[PBEsol] Ru3Co3CaP4 [P-6m2]: mass density = 7.74 g/cm³, density of states at the Fermi level = 0.50 per eV per atom
[r2SCAN] LiIO2Cl2 [Cmcm]: mass density = 3.51 g/cm³, energy relative to competing phases = 19 meV per atom, cohesive energy (E_coh) = 2.69 eV per atom
[r2SCAN+D4] titanium nitride fluoride [R-3m]: mass density = 3.36 g/cm³
[r2SCAN] YbNiGa [Pnma]: mass density = 9.61 g/cm³, energy relative to competing phases = -12 meV per atom, cohesive energy (E_coh) = 3.73 eV per atom, density of states at the Fermi level = 1.08 per eV per atom
[r2SCAN] MgLi2O2 [P-3m1]: mass density = 2.77 g/cm³, energy relative to competing phases = 31 meV per atom, cohesive energy (E_coh) = 4.45 eV per atom
[r2SCAN+rVV10] monoclinic GaAlO3 [C2/m]: mass density = 4.92 g/cm³, energy relative to competing phases = 6 meV per atom, cohesive energy (E_coh) = 5.82 eV per atom
[r2SCAN+rVV10] BaAg2SnS4 [I222]: mass density = 5.04 g/cm³, energy relative to competing phases = -30 meV per atom, cohesive energy (E_coh) = 3.97 eV per atom; vs measured: density 4.994 g/cm³ (orthorhombic, directly measured density)
[vdW-DF3-opt2] La2TeI2 [R-3m]: mass density = 5.79 g/cm³, energy relative to competing phases = 3 meV per atom, density of states at the Fermi level = 0.55 per eV per atom